Compound & Space group & Case & Method & Remark & Result \\
\hline
monoclinic Ga2Ca3Ge4 & C2/m, monoclinic & substitutional aluminum impurity at the germanium site (next to 1 Ga and 2 Ge), 1 in 12 & optPBE-vdW & doubtful: it includes the strain energy of another functional's geometry & substitution energy 0.2 eV \\
rhombohedral ZrBrCl & R3m, rhombohedral & - & BEEF-vdW & - & cell volume per atom 25 Å3/atom \\